Computed values

Task: estimate the r²SCAN result for La2IrGa (P21/m).
Answer: modulus of elasticity in shear 18.7 GPa, modulus of elasticity in tension 50.8 GPa, Poisson's ratio 0.36, calculated density 8.52 g/cm^3, bulk modulus −V(∂P/∂V) 57.8 GPa and elastic anisotropy index Aᵁ 0.34